Simulation summary

CaPbHfTiO6 (#6) / DFT-PBEsol (remark: doubtful: the cell's symmetry or starting geometry may have kept it from a lower structure) / electron effective mass m*: 0.99 m0
HfZrVTe6 (#156), +4.5% [1-100] uniaxial strain / DFT-PBE / magnetic moment per atom: 0.15 μB/atom
ordered Ga0.5In0.5CuO2 (#10) / LAK / electron effective mass m*: 0.48 m0
ordered Hf0.75Zr0.25Mo2 (#160) / DFT-PBEsol / wavenumber of the lowest-lying optical phonon at the Brillouin zone centre (negative if imaginary): 86.30 cm-1
Pb2SnSe3 (#63) / DFT-PBEsol (remark: doubtful: the k-mesh, or the interpolation on it, may be too coarse) / ΔE relative to the P2/m configuration: -1.018 meV/atom
ordered Sc0.5Al0.5N (#187) / SevenNet-l3i5+D3(BJ) (machine-learned potential) / cell volume per atom: 11.7 A^3/atom
ScVGe4 (#22) / DFT-PBEsol / mean density of states in a window of roughly ±0.2 eV centred on EF: 0.425 states/eV per atom
Ga3N2P (#156), ε_biax = -1% in the (0001) plane / PET-OMAD-S (machine-learned potential) / cell volume per atom: 13.7 A^3/atom
ordered Sc0.6Al0.4N (#139) / PET-OMAD-S (machine-learned potential) / cell volume per atom: 10.2 A^3/atom
ordered Mg0.5Zn0.5Se (#156), ε_biax = -1.6% in the (0001) plane / vdW-DF-cx / computed VBM–CBM gap: 1.78 eV
ordered Na0.5Li0.5IrO2 (#10), ε_biax = +2.4% in the (010) plane / HSE06@PBE / computed lowest direct bandgap: 2.844 eV
CoPdNiSi6 (Imm2), +1.6% uniaxial strain along [010], other dimensions held / MACE-MPA-0 (machine-learned potential) / strain energy per atom: 2.320 meV/atom / uniaxial stress (tension positive): 3.225 GPa
KI, 2D slab / HSE06@PBE / conduction band minimum below the vacuum level: 1.49 eV
CoCrO4 (#63) / DFT-PBEsol / mean density of states in a window of roughly ±0.4 eV centred on EF: 0.558 states/eV per atom / spin polarization ratio near the Fermi energy: -80.66 % / largest on-site spin moment: 2.420 Bohr magnetons
SrNiSi2O6 (C2/c) / DFT-PBEsol (remark: doubtful) / electron effective mass m*: 2.67 m0
IrPt3Si4 (#6), ε_biax = +2.4% in the (010) plane / DFT (LDA) / mean density of states in a window of roughly ±0.2 eV centred on EF: 0.251 states/eV per atom